{"compound": "orthorhombic Ba3AlAs3 (barium aluminum arsenide)", "space_group": "Cmce", "system": "(1 0 0) facet, terminated by 2 Ba, with 2 As beneath", "method": "r2SCAN+rVV10", "specific surface energy [J m-2]": 0.50}
{"compound": "tetragonal Ca2GeSiN4", "space_group": "I-4", "system": "V_N defect", "method": "r2SCAN with HSE06 band edges", "remark": "further charges may be stable", "ZPL (h⁺ capture at q = 0) [eV]": 3.14, "relaxation energy E_rel (hole capture, initial charge 0) [eV]": 1.08, "avg. phonon energy (h⁺ capture at q = 0) [meV]": 52, "classical barrier ΔEb for non-radiative hole capture in the 0 charge state [eV]": 0.99, "emission peak energy for radiative hole capture in charge state 0 [eV]": 2.06, "emission linewidth at 300 K for hole capture by the 0 charge state [eV]": 0.64}
{"compound": "monoclinic Bi3SbS6", "space_group": "P2_1/m", "system": "(0 0 1) facet, S-terminated, with Bi beneath, from the bulk band edges", "method": "r2SCAN+rVV10", "E_vac − E_VBM [eV]": 5.52}
{"compound": "AlB2-type hafnium diboride", "system": "(10-11) facet, B-terminated, with Hf beneath", "method": "r2SCAN", "mean of the two principal surface stresses (tension positive) [N/m]": 2.9}
{"compound": "hexagonal Sr5As3H", "space_group": "P6_3/mcm", "system": "(10-10) facet, As-terminated, with Sr beneath", "method": "r2SCAN+rVV10", "outward displacement of the outermost As atoms relative to the slab centre [Å]": -0.07}
{"compound": "monoclinic RuPSe", "space_group": "P2_1/c", "system": "I_Se defect", "method": "r2SCAN with HSE06 band edges", "emission linewidth at 300 K for hole capture by the 0 charge state [eV]": 0.25}
{"compound": "defect chalcopyrite zinc gallium selenide", "system": "Si_Ga defect, 2c site at fractional coordinates (0, 0.5, 0.25), growth optimized for forming this defect", "method": "r2SCAN with HSE06 band edges", "defect formation energy of the +1 charge state for EF at the valence band edge [eV]": -0.93, "defect formation energy of the -1 charge state for EF at the valence band edge [eV]": 3.98}
{"compound": "monoclinic CrSb(PO4)2", "space_group": "P2_1/m", "system": "(0 1 0) facet, terminated by 2 O, with CrSbP2O4 beneath", "method": "r2SCAN+U", "site-projected magnetic moment of the outermost Cr atoms [μB]": 2.37}